Computed values

bond cleavage in gaseous WH3⁻ yielding WH2⁻ and a neutral H atom
functional: ωB97M-V//ωB97X-D3(BJ)
remark: not checked against measurements
energy change on dissociation at 0 K: 3.07 eV

the aqueous equilibrium [Ru(H2O)6]³⁺ + C2H2O2S²⁻ ⇌ [Ru(C2H2O2S)(H2O)4]⁺ + 2 H2O, ligand, in any protonation state: thioglycolate
functional: PBE0-D3(BJ)/SMD//B3LYP-D4 with no outer waters
remark: the same calculation in ωB97M-V/SMD missed its lab check; the method's mean absolute error on like measurements is 8.8 log units
log10 of the association constant at 25 °C: 52.0